Crystal; Symmetry; Method; E_form [eV per atom]
Co2Si-type Pd2Sn; -; r²SCAN; -0.5
La2O10Ti3Zn; I-4m2; HSE06; -3.2